otherwise H-saturated Si(001)(2×1) containing SB steps without rebonding, reaction SiH2CH3* + H* → SiH2* + CH4(g) (elimination from an adsorbed fragment; the group's CH3 leaves with the other site's H) at two neighbouring atoms of a step's edge (Si-SiH2CH3 and Si-H), surface cell area 4.73 nm² | r²SCAN+rVV10 (remark: not checked against measurements; the path's product lies well above the lowest) | reverse activation energy from the adsorbed products 0.85 eV